Calculated properties

compound & symmetry & functional & result \\
\hline
KMgCl3 & Pnma & DD-r2SCANH & computed bandgap 8.65 eV \\
PtScTm & Pnma, orthorhombic & r2SCAN & density 10.38 g cm⁻³; energy above the convex hull of competing phases -20 meV atom⁻¹; Fermi-level density of states 0.92 per eV per atom \\